Calculated properties

Hf3Ru3GeAs2 (P-62m)
functional: r2SCAN
volume per atom: 16.1 Å³/atom

intermetallic EuMnBi$_{2}$ (I4/mmm, tetragonal)
functional: r2SCAN+rVV10
lightness (L*): 69
CIELAB a*: 1
CIELAB b* (+ yellow, − blue): -1
CIE 1976 a,b chroma: 2

BaCa2CuF8 (P-1)
functional: r2SCAN
elastic tensor component C$_{45}$: 6.7 GPa
elastic tensor component C$_{46}$: -5.8 GPa
elastic tensor component C$_{56}$: -1.7 GPa

KPO$_{2}$F$_{2}$ (Pnma, orthorhombic)
functional: r2SCAN
elastic tensor component C$_{11}$: 18.8 GPa
elastic tensor component C$_{12}$: 21.1 GPa
elastic tensor component C$_{13}$: 14.5 GPa
elastic tensor component C$_{22}$: 42.1 GPa
elastic tensor component C$_{23}$: 19.5 GPa
elastic tensor component C$_{33}$: 25.8 GPa

intermetallic YIrIn$_{4}$ (Pmma, orthorhombic), Ir-193 Mossbauer data
functional: r2SCAN
Ir Mössbauer shift δ (w.r.t. Ir metal): -0.34 mm/s

potassium cadmium plutonium oxide (K$_{3}$CdPu$_{2}$O$_{9}$) (P$\bar{3}$m1, trigonal)
functional: r2SCAN
net magnetization: 0.07 μB per atom

europium nickel hydride (Eu$_{2}$NiH$_{6}$) (I4/mmm, tetragonal)
functional: r2SCAN
net magnetization: 1.53 μB per atom

intermetallic Hf$_{2}$VRh (P4/mmm, tetragonal)
functional: r2SCAN
K$_{0}$: 143 GPa

La2Zn4Ga3Si (P-4m2)
functional: r2SCAN
resistivity × MFP, worst axis: 30.4 ×10⁻¹⁶ Ω m²

ScZrN2 (R-3m)
functional: r2SCAN
daylight transmittance of a 10 nm film: 90 %
hyperbolic bandwidth: 0.00 eV
⟨ε$_{2}$^inter⟩ (800–2500 nm): 1.5

intermetallic Y$_{3}$Rh$_{2}$Sn (P4/mmm, tetragonal)
functional: r2SCAN
formation energy: -0.82 eV/atom

TiAu6Al (C2/m)
functional: r2SCAN
resistivity × MFP, worst axis: 43.9 ×10⁻¹⁶ Ω m²

Hf2RhAs (P21/m)
functional: r2SCAN
formation energy: -0.96 eV/atom

intermetallic NbWMo$_{14}$ (P4/mmm, tetragonal)
functional: r2SCAN
average Nb Bader charge: 0.69 e
average W Bader charge: -0.19 e
average Mo Bader charge: -0.04 e

intermetallic Sc$_{2}$MgRh$_{4}$In (R$\bar{3}$m, rhombohedral)
functional: r2SCAN
3d orbital population per Sc atom (occupied states): 1.8
mean energy of the filled scandium 3d states measured from the Fermi level: -2.39 eV
4d orbital population per Rh atom (occupied states): 8.5
mean energy of the filled rhodium 4d states measured from the Fermi level: -2.24 eV
5s orbital population per In atom (occupied states): 1.2
mean energy of the filled indium 5s states measured from the Fermi level: -6.29 eV

Y3RhSi3 (C2/m)
functional: r2SCAN
DOS(E$_{F}$): 0.52 per eV per atom